First-principles data

orthorhombic SnZrO4 in No. 31, temperature: 300, grain: 20 / Boltzmann equation in PET-MAD, on a structure that the potential relaxed and DFT didn't / direction-averaged κL for 20 nm grains at 300 K from the phonon BTE with an MLIP: 7.48 W/m-K